Calculated properties

With HSE06 on r²SCAN geometries, we obtain for an In atom (neighbours O at 2.07, 2.16, 2.21 and 2.21 Å; nearest metal In at 3.08 Å; 1.99 Å from the defect) with the most spin in its sphere at an O vacancy (charge +1; the missing O was bonded to 3 In and 1 Ga; nearest metals In at 2.0 Å, In at 2.1 Å, In at 2.4 Å, Ga at 2.4 Å and Ga at 2.9 Å) in InGaZnO4 in the amorphous phase (remark: not checked against measurements; a learned potential made the glass; this method's Ga and In couplings were 30 to 70% too small in two measured radicals; the isotropic part lacks core polarization; this form is never the stable one in HSE06) an isotropic hyperfine constant A_iso of ¹¹⁵In of 4599 MHz, a ¹¹⁵In HFCC (smallest-magnitude principal component) of 4497 MHz, a ¹¹⁵In A-tensor principal value (middle by absolute value) of 4502 MHz and a principal hyperfine parameter A_ii of ¹¹⁵In (largest in magnitude) of 4799 MHz.